BaIr2Ge2 [I4/mmm] by DFT (r2SCAN) => distance between the nearest iridium and germanium atoms 2.45 angstrom, distance between the nearest barium and germanium atoms 3.45 angstrom